Na3LiSe2 [P-4m2] by HSE06 -> calculated E_gap 3.21 eV
bismuth copper iridium oxide (Bi2CuIrO6) [P-1, triclinic] by r2SCAN+U -> calculated E_gap 0.00 eV
AgRbTeCl6 [P312, trigonal] by HSE06 -> calculated E_gap 3.72 eV
intermetallic BaZn2In9 [P6/mmm, hexagonal] by r2SCAN -> calculated E_gap 0.00 eV
CsNpAs2O8 [P-3, trigonal] by HSE06 -> calculated E_gap 3.22 eV
C7H4N4S [P21/c, monoclinic] by HSE06 -> calculated E_gap 3.65 eV
lanthanum scandium antimonide (La3ScSb4) [P2/c, monoclinic] by HSE06 -> calculated E_gap 0.00 eV
C17H17NO [P21, monoclinic] by HSE06 -> calculated E_gap 3.69 eV
Ba5SrS6 [C2/m] by HSE06 -> calculated E_gap 3.15 eV
barium silver zirconium fluoride (BaAg2ZrF8) [P2/m, monoclinic] by HSE06 -> calculated E_gap 4.42 eV
intermetallic PdAg4Sn [C2/m, monoclinic] by r2SCAN -> calculated E_gap 0.00 eV
potassium protactinium oxide (K3PaO4) [P2/c, monoclinic] by r2SCAN -> calculated E_gap 3.67 eV
rubidium mercury ruthenium bromide (RbHg2RuBr8) [P-1, triclinic] by HSE06 -> calculated E_gap 1.89 eV
aluminum iridium oxide (AlIrO4) [I41md, tetragonal] by r2SCAN -> calculated E_gap 0.00 eV
intermetallic TiPdPt2 [P4/mmm, tetragonal] by r2SCAN -> calculated E_gap 0.00 eV
barium lanthanum molybdenum oxide (Ba2LaMoO6) [C2/m, monoclinic] by r2SCAN+U -> calculated E_gap 1.09 eV
NaMoTeO6 [P-31c] by HSE06 -> calculated E_gap 1.74 eV
intermetallic Mn5Rh6Ga [Immm, orthorhombic] by r2SCAN -> calculated E_gap 0.00 eV
Pb2Cs2Cl5F [Amm2, orthorhombic] by HSE06 -> calculated E_gap 3.20 eV
ZnGdSbO [P4/nmm, tetragonal] by HSE06 -> calculated E_gap 0.97 eV
erbium actinium palladium selenide (ErAcPdSe3) [P21/m, monoclinic] by HSE06 (remark: 4f levels left out) -> calculated E_gap 0.70 eV
YbO2F2 [C2/m, monoclinic] by HSE06 -> calculated E_gap 2.37 eV
C4H10N2O10Zn [C2/c, monoclinic] by r2SCAN+rVV10 -> calculated E_gap 3.96 eV
K3Ca2PaSe6 [C2/m] by HSE06 -> calculated E_gap 3.08 eV
manganese gold germanide (MnAu14Ge) [Amm2, orthorhombic] by r2SCAN -> calculated E_gap 0.00 eV
Y3Mg3PdPtCu [P-6] by r2SCAN -> calculated E_gap 0.00 eV
silver palladium fluoride (Ag2PdF4) [I4/mmm, tetragonal] by HSE06 -> calculated E_gap 3.30 eV
lithium neodymium bismuth sulfide (Li3NdBi2S6) [C2/m, monoclinic] by HSE06 (remark: 4f levels left out) -> calculated E_gap 2.72 eV
Ta2V4Ge3C3 [C2/c] by r2SCAN -> calculated E_gap 0.00 eV
InNiAtO6 [P42nm, tetragonal] by HSE06 -> calculated E_gap 0.81 eV
CaYAgSe2S [Cmcm] by HSE06 -> calculated E_gap 2.22 eV
MgMnGeO4 [Imma] by HSE06 -> calculated E_gap 1.76 eV